First-principles data

Cs7K5In2As6 [Pm, #6]; r2SCAN+D3(BJ)-ATM (remark: doubtful); mh* (harmonic average over directions): 2.794 m_0
3R-MoSe2 [R3m], sheet, 1 layer; LDA; mh* (harmonic average over directions): 0.647 m_0
α-MoO3, two-dimensional (2D) nanosheet, 1 layer; vdW-DF2; mh* (harmonic average over directions): 1.261 m_0
GeSnSi2O8 [P2/m, #10]; PBEsol; mh* (harmonic average over directions): 1.328 m_0; Voigt–Reuss–Hill shear modulus: 145.3 GPa; aggregate Young's modulus Y (VRH): 365.4 GPa; highest Γ-point phonon frequency of the simulation cell: 891.6 cm-1; E_mix (ref. GeSi3O8 and GeSn3O8, both P2/m): 70.13 meV atom⁻¹
CdMnBr2Cl2, two-dimensional (2D) nanosheet; WC (remark: doubtful); mh* (harmonic average over directions): 1.365 m_0
InAlGa2O6 [R3, #146]; LDA (remark: doubtful); mh* (harmonic average over directions): 1.583 m_0
HfSnGeSi3N8 [Pm, #6]; PBEsol (remark: doubtful); mh* (harmonic average over directions): 1.388 m_0
YLuSc2O6 [R3]; LDA (remark: doubtful); mh* (harmonic average over directions): 1.231 m_0
CsKH2F4 [I422, #97]; PBE; mh* (harmonic average over directions): 2.328 m_0
Pb2SeS, two-dimensional (2D) nanosheet; r2SCAN; mh* (harmonic average over directions): 0.171 m_0
YInGa2Al4O12 [R3, #146]; PBE (remark: doubtful); mh* (harmonic average over directions): 2.622 m_0
MoSeTe [P63mc, #186]; rev-vdW-DF2; mh* (harmonic average over directions): 1.176 m_0
W3MoS6O2 [Cm, #8]; LDA; mh* (harmonic average over directions): 0.695 m_0
Y3LuO6 [Cm, #8]; PBE; mh* (harmonic average over directions): 0.876 m_0
AlGaCl6 [C2, #5], two-dimensional (2D) nanosheet, 1 layer; PBE+D4 (remark: doubtful); mh* (harmonic average over directions): 2.117 m_0
InGaAlP3 [P3m1, #156]; PBE; mh* (harmonic average over directions): 0.235 m_0; Voigt–Reuss–Hill shear modulus: 41.52 GPa; aggregate Young's modulus Y (VRH): 104.4 GPa; second-order elastic constant C11: 132.3 GPa; second-order elastic constant C12: 43.01 GPa